DFT results

Calculations on a S dopant on an O site (next to 2 Ir) in pyrochlore iridate Y₂Ir₂O₇ (1/28 substitution) with GGA-PBEsol yield an electronic density of states near the Fermi level (within about 0.4 eV) of 0.438 states/eV per atom.